r2SCAN+SOC run on lithium bismuth antimonide (Li9Bi2Sb) in Immm, no. 71 finished: energy of mixing ΔE_mix (reference states: Li3Bi and Li3Sb, both in space group Fm-3m) = 1.329 meV atom⁻¹